amorphous oxide of In and Zn in the atomic ratio 1:3, In atom (bonded to 5 O; 3.13 Å from the defect) at interstitial H (charge +1; as a hydroxyl; nearest metals Zn at 2.4 Å, Zn at 2.5 Å, Zn at 2.6 Å, In at 2.7 Å and Zn at 2.8 Å); r2SCAN (remark: such values missed their lab check, which had only other elements; a learned potential made the glass; includes a lasting rearrangement of the glass); ¹¹⁵In NQCC (C_Q) 97 MHz; quadrupole asymmetry parameter η 0.46